Calculated properties

Crystal; Symmetry; Method; Remark; Energy relative to the composition-weighted average of LuGeS and LuSiS in their P4/nmm forms [meV atom⁻¹]
Lu2SiGeS2; P-4m2; vdW-DF-cx; doubtful: it includes the strain energy of another functional's geometry; 5.162